DFT results

spinel ZnSc2Se4; r2SCAN; field gradient Vzz (Zn): 0.00 ×10²¹ V/m²; field gradient Vzz (Sc): 0.77 ×10²¹ V/m²; field gradient's asymmetry (Sc): 0.00; quadrupole coupling size (Sc): 4.08 MHz; highest NQR line (Sc): 0.874 MHz; field gradient Vzz (Se): 12.1 ×10²¹ V/m²
Sr-Pd-Cu-Sn compound SrPdCuSn2 (space group I-4m2, no. 119); r2SCAN; wavelength (dip in reflectance): 520 nm; reflectance (dip in reflectance): 39 %
Hg2TcO2F4 (space group C2/m, no. 12); r2SCAN+rVV10; volume: 15.0 Å³ per atom
Ca-La-Mg compound CaLa4Mg (space group P4/mmm, no. 123); r2SCAN; energy of formation: -0.02 eV per atom
Sn2TeS (space group R-3m, no. 166); r2SCAN+rVV10; sunlight absorbed by an opaque piece: 38 %; daylight through a 10 nm film: 10 %; width of hyperbolic range: 0.00 eV; mean interband ε2 from 800 to 2500 nm: 23
Co2VGe (space group P63/mmc); r2SCAN; resistivity times mean free path along worst axis: 55.7 ×10⁻¹⁶ Ω m²
SrLa7Cu4Sn4O24 (space group Pm, no. 6); r2SCAN; density: 7.01 g/cm³
strontium selenide (Sr2Se3) (space group C2/c, no. 15); r2SCAN+rVV10; elastic constant (C11): 63.9 GPa; elastic constant (C12): 25.1 GPa; elastic constant (C13): 33.4 GPa; elastic constant (C22): 89.7 GPa; elastic constant (C23): 26.5 GPa; elastic constant (C33): 60.5 GPa
radium indium zirconium oxide (Ra2InZrO6) (space group Fm-3m, no. 225); r2SCAN; site moments (O): 0.17 μB
Hf-Ru-Cu compound Hf3Ru2Cu (space group P4/mmm, no. 123); r2SCAN; nearest neighbours (Hf–Ru): 2.79 Å; nearest neighbours (Hf–Cu): 2.80 Å
La-Mg-Zn compound La4MgZn2 (space group R-3m, no. 166); r2SCAN; width of hyperbolic range: 0.00 eV; mean interband ε2 from 800 to 2500 nm: 38
Ba-Sr-Mg compound BaSr3Mg4 (space group P4/mmm, no. 123); r2SCAN; mean Bader charge (Ba): 0.89 e; mean Bader charge (Sr): 1.13 e; mean Bader charge (Mg): -1.07 e
cerium niobium tungsten nitride (Ce2NbWN6) (space group P2_1/c, no. 14); r2SCAN; resistivity times mean free path along worst axis: 26.9 ×10⁻¹⁶ Ω m²
EuLuGe4N7 (space group P6_3mc, no. 186); r2SCAN; magnetisation: 0.48 T; spin polarisation at Fermi level: 85 %
MnTe2S6 (space group C2/m, no. 12); r2SCAN+rVV10 shifted to the HSE06 gap; refractive index at 589 nm (at 8° from c): 3.30; refractive index at 589 nm (along b): 4.01; refractive index at 589 nm (nearly perpendicular to the bc plane): 3.92
sodium zirconium vanadium selenide (Na3ZrV2Se6) (space group C2/m, no. 12); r2SCAN shifted to the HSE06 gap; refractive index at long wavelengths: 2.80; electronic permittivity: 7.84; refractive index at 589 nm: 2.76; birefringence at long wavelengths: 0.740; birefringence at 589 nm: 0.528; onset of direct absorption at 1 per μm: 1.31 eV
sodium lithium fluoride (Na3LiF4) (space group Cmmm, no. 65); r2SCAN; electron mass (along c): 0.62 m_e; electron mass (along b): 0.63 m_e; electron mass (along a): 0.63 m_e
calcium gold germanide (CaAu3Ge) (space group I4mm, no. 107); r2SCAN; mean Bader charge (Ca): 1.52 e; mean Bader charge (Au): -0.62 e; mean Bader charge (Ge): 0.34 e
Sr-Mg-Cu compound Sr2MgCu2 (space group P4/mbm, no. 127); r2SCAN; permittivity at 633 nm (ε1): -12; permittivity at 633 nm (ε2): 7.9
6H-A Ba3NiSb2O9; r2SCAN+U; mean Bader basin volume (Ba): 22.5 Å³; mean Bader basin volume (Ni): 8.8 Å³; mean Bader basin volume (Sb): 8.9 Å³; mean Bader basin volume (O): 13.3 Å³
Ba-Ag-In compound BaAg2In2 (space group Pnma, no. 62); r2SCAN; electrons per atom (filled shells, In 5p): 2.5; band centre from the Fermi level (filled shells, In 5p): -2.18 eV
Ba-Pt compound Ba3Pt (space group Cmmm, no. 65); r2SCAN+rVV10 (remark: elastically unstable); density: 5.03 g/cm³
scandium palladium aluminum silicide (Sc3PdAl3Si2) (space group P-62m, no. 189); r2SCAN (remark: metallic, and in good metals electrons carry most of the heat); electronic thermal conductivity by Wiedemann Franz at 300 K: 18 W/(m K); bulk over shear modulus: 1.48; longitudinal sound speed: 7.30 km/s; transverse sound speed: 4.35 km/s; mean sound speed: 4.81 km/s; Debye temperature: 557 K; minimum lattice thermal conductivity: 1.3 W/(m K)
Ca3MgAg4 (space group P4/mmm); r2SCAN; elastic constant (C11): 74.2 GPa; elastic constant (C12): 25.8 GPa; elastic constant (C13): 35.0 GPa; elastic constant (C33): 68.4 GPa; elastic constant (C44): 18.0 GPa; elastic constant (C66): 11.5 GPa
Ti-Au-Al compound Ti2Au8Al (space group Immm, no. 71); r2SCAN; plasma frequency: 3.51 eV; rms Fermi velocity: 4.11 ×10⁵ m/s; resistivity times mean free path: 17.6 ×10⁻¹⁶ Ω m²; lowest plasma frequency: 2.20 eV; highest plasma frequency: 4.32 eV; resistivity times mean free path along best axis: 11.8 ×10⁻¹⁶ Ω m²
Y2Mg3 (space group P4/mmm); r2SCAN; volume: 26.7 Å³ per atom
zinc manganese tin oxide (ZnMnSnO4) (space group P4_122, no. 91); r2SCAN+U; mean Bader charge (Zn): 1.38 e; mean Bader charge (Mn): 1.56 e; mean Bader charge (Sn): 2.35 e; mean Bader charge (O): -1.32 e
MgHfZr (space group I4mm); r2SCAN; wavelength (dip in reflectance): 460 nm; reflectance (dip in reflectance): 54 %
lithium nickel uranium selenide (LiNiUSe3) (space group P2_1/m, no. 11); r2SCAN; volume: 21.4 Å³ per atom
Hf3NiIr2Zn2Al (space group Amm2); r2SCAN; field gradient Vzz (Ni): 2.91 ×10²¹ V/m²; field gradient's asymmetry (Ni): 0.33; quadrupole coupling size (Ni): 11.4 MHz; highest NQR line (Ni): 5.80 MHz; field gradient Vzz (Zn): 2.22 ×10²¹ V/m²; field gradient's asymmetry (Zn): 0.18
calcium cobalt tin carbide (Ca2Co2Sn2C) (space group C2/m, no. 12), 119Sn Mössbauer parameters; r2SCAN; isomer shift against CaSnO3 or SnO2 (Sn): 1.89 mm/s; quadrupole splitting (Sn): 1.27 mm/s; field gradient Vzz (Sn): 13.3 ×10²¹ V/m²; field gradient's asymmetry (Sn): 0.99
magnesium nickel silicide (MgNi6Si4) (space group P-6m2, no. 187); r2SCAN; shear modulus: 55.6 GPa; Young's modulus: 151 GPa; Poisson ratio: 0.36; density: 6.13 g/cm³; hydrostatic bulk modulus: 180 GPa; universal anisotropy index: 0.07